Calculated properties

According to HSE06@PBE, the (11-20) surface of Mg2ZnSTe2 in P3m1 (4.3 Å film) has an EA of 3.00 eV.

According to TPSS, the (001) surface of PtPdSe2S2 in P21/c (8.4 Å film) has an EA of 4.62 eV.

At the PBE0@PBE level, the (11-20) trigonal lithium gallium sulfide surface in P3m1 (7.6 Å film) shows an EA of 3.32 eV.

According to LDA, the (110) cubic hafnium orthosilicate surface in F-43m (5.9 Å film) has an EA of 3.64 eV.

According to HSE06@PBE, the (11-20) trigonal InGaN$_{2}$ surface in P3m1 (8.4 Å film) has an EA of 4.43 eV.

At the PBEsol level, the (11-20) trigonal MgZnO$_{2}$ surface in P3m1 (8.2 Å film) shows an EA of 3.62 eV.

According to PBEsol, an isolated sheet of indium monotelluride has an EA of 3.86 eV.

At the vdW-DF2 level, an isolated sheet of AlGa$_{3}$Te$_{2}$Se$_{2}$ (remark: doubtful) shows an EA of 3.55 eV.